{"formula": "C dangling bond back-bonded to three Si atoms near the interface of SiO2 on the polar (0001) and (000-1) faces of 4H-SiC", "case": "0.8 Å into the 4H-SiC from interface 2, the C face, (000-1), of 4H-SiC against SiO2, total charge +1, reaction: C-H → bare C + H in a nearby bond", "xc": "HISS", "remark": "one path at one site in one model; the same calculation in HSE06 missed its lab check", "reverse energy barrier [eV]": 1.02}
{"formula": "wurtzite GaN with Mg on 4.17% of the cation sites and Si on 4.17% of the cation sites", "case": "stress-free, one quasi-random Ga44Mg2Si2N48 cell, uniform polarization reversal through the layered hexagonal structure", "xc": "r²SCAN", "remark": "the same calculation in r2SCAN+rVV10 missed its lab check; real films switch at far lower fields", "intrinsic switching field from the maximum slope of the energy path, forward [MV/cm]": 41.0, "intrinsic coercive field from max. dE/dP along the path, backward switching [MV/cm]": 41.9}
{"formula": "isolated neutral Mo–Pb atom pair", "case": "lowest state found, classical two-body scattering using the repulsive portion of V(R), COM collision energy", "xc": "scalar-relativistic MP2", "remark": "not checked against measurements", "momentum transfer cross-section σ_mt at a collision energy of 100 eV [Å²]": 5.73, "momentum transfer cross-section σ_mt at a collision energy of 300 eV [Å²]": 3.65, "momentum transfer cross-section σ_mt at a collision energy of 1000 eV [Å²]": 2.10, "momentum transfer cross-section σ_mt at a collision energy of 3000 eV [Å²]": 1.17}
{"formula": "bare Mo(110)", "case": "reaction MoCp2H2 → C10H11Mo* + H* (by C-H scission; MoCp2H2 = bis(cyclopentadienyl)dihydridomolybdenum) at a full inhibitor layer of aniline (bound by aniline → C6H6N* + ½ H2; 2.6 per nm²), 1.54 nm² cell, gas at 10 Pa", "xc": "transition-state theory on r2SCAN+rVV10", "remark": "not checked against measurements; an upper limit; from a constrained structure, not a true saddle; the final products' energy is unknown; the true top may be higher; with estimated vibrations", "log10(r_net / s⁻¹) per site at 150 °C, competing reactions neglected": -18.8, "log10(r_net / s⁻¹) per site at 250 °C, competing reactions neglected": -15.5, "log10(r_net / s⁻¹) per site at 350 °C, competing reactions neglected": -13.2}
{"formula": "bare Ru(0001)", "case": "surface Ru atom (bonded to 9 Ru, and to C of the adsorbate; level with the adsorbate-free surface's top heavy atom; one of 3 alike) beside the adsorbed product of the step InMe3 → InMe2* + Me*, coverage 0.99 per nm²", "xc": "PBEsol ΔSCF on r2SCAN+rVV10 geometries", "remark": "its lab check passed, but had no case like this; the product may have lower forms", "Ru 3d5/2 core-electron binding energy (CEBE) from E_F on a scale anchored to one measured line [eV]": 279.81, "ΔBE(Ru 3d5/2) vs. the substrate peak [eV]": -0.18}
{"formula": "OH-terminated amorphous HfO2 (6.7 OH nm⁻²)", "case": "reaction SiMe3(NEt2) → SiMe3* + NEt2* (SiMe3(NEt2) = (diethylamino)trimethylsilane), 1.19 nm² supercell", "xc": "rev-vdW-DF2//r2SCAN+rVV10", "remark": "not checked against measurements; a product has no bond to the surface, and might desorb; one patch of a glass that a learned potential made", "final-state energy with products adsorbed, relative to reactants at infinite separation [eV]": -0.39}
{"formula": "non-polar orthorhombic (Pbcn) HfO2 with Co on 6.25% of the cation sites and compensating vacancies on 3.12% of the O sites", "case": "stress-free, one quasi-random Hf30Co2O62 cell", "xc": "r²SCAN", "remark": "not checked against measurements", "total energy relative to the ferroelectric orthorhombic phase (Pca21) [meV per formula unit]": 52.4}
{"formula": "bixbyite indium oxide", "sg": "Ia-3", "case": "Cu(i) center", "xc": "r²SCAN", "shortest Cu–O separation, defect charge +3 [Å]": 2.07, "shortest Cu–O separation, defect charge +2 [Å]": 2.04, "shortest Cu–O separation, defect charge +1 [Å]": 1.90}
{"formula": "the gas-phase dissociation Se(NH2)(OiPr)⁺ → Se(NH2)⁺ + OiPr", "xc": "ωB97M-V//ωB97X-D3(BJ)", "remark": "not checked against measurements; spin-contaminated; the ion is at best metastable", "dissociation energy D_0 [eV]": 2.85}
{"formula": "OH-terminated a-MoO3 (4.1 OH/nm²) as a model for molybdenum native oxide", "case": "reaction MoOF4 → MoOF3* + F*, 1.46 nm² supercell", "xc": "ωB97M-V//r2SCAN+rVV10", "remark": "not checked against measurements; one patch of a glass that a learned potential made", "final-state energy with products adsorbed, relative to reactants at infinite separation [eV]": -0.87}
{"formula": "Cl-covered Si(001)-2×1", "case": "reaction SiH4(g) + Cl* → SiH3* + HCl(g) (exchange with a surface group; the two bonds swap partners) at a surface Si atom, 2.36 nm² cell", "xc": "HSE06-D3(BJ)//r2SCAN+rVV10", "remark": "not checked against measurements; other bonds change too", "activation energy from the adsorbed state [eV]": 1.86, "E_TS relative to separated reactants [eV]": 1.70, "E_a,rev (from adsorbed products) [eV]": 1.13}
{"formula": "TiAl3-type HfGa3", "case": "(001)-oriented single crystal, current in the (001) plane at 90° to [100], completely diffuse boundary scattering at the surfaces", "xc": "r2SCAN + a Boltzmann size-effect model", "remark": "not checked against measurements; its bulk resistivity comes from a calculation that missed its lab check", "line resistivity at 295 K (5 nm CD, aspect ratio 1) [μΩ·cm]": 45.9, "line resistivity at 295 K (10 nm CD, aspect ratio 1) [μΩ·cm]": 28.2, "line resistivity at 295 K (20 nm CD, aspect ratio 1) [μΩ·cm]": 19.2}
{"formula": "rhodium", "sg": "Fm-3m", "case": "Ru substituting for Rh at the unstable stacking fault for 1/6[11-2] slip on (111)", "xc": "RPBE on r2SCAN geometries", "remark": "not checked against measurements", "E_seg at the site nearest the fault plane, negative for binding [eV]": 0.063, "E_seg at the most stable site near the fault, negative for binding [eV]": -0.036}
{"formula": "the gas-phase abstraction Si(CH3)3(N(CH3)2) + OH → Si(CH3)3(N(CH2)(CH3)) + H2O", "xc": "ωB97X-D3(BJ)", "ΔS_rxn at 298 K and 1 bar [J/(mol K)]": 15.4, "reaction zero-point energy change ΔE_ZPE [kJ mol⁻¹]": -2.4}
{"formula": "wurtzite gallium nitride", "case": "N(Ga) center, net spin moment: 1 μB for charge +1, 0 μB for charge 0", "xc": "HISS", "ΔQ (+1/0) [amu^½ Å]": 1.94, "maximum ionic displacement between the +1 and 0 charge states [Å]": 0.27}
{"formula": "aqueous oxidation of the Si-H bond of SiH(SiH3)2-H (a cluster model of silicon) by H2O2 with NH3", "case": "multi-step oxidation pathway, 3 extra explicit waters, 1 mol L⁻¹ pre-associated etchant", "xc": "ωB97M-V/SMD//B3LYP-D4", "remark": "this method missed its lab check", "Gibbs energy of activation at 25 °C taken as the largest increase from the reactants or any preceding minimum [kJ mol⁻¹]": 112.9, "log₁₀(k_TST/s⁻¹) per bond (25 °C, [preassociated etchant] = 1 M)": -7.0}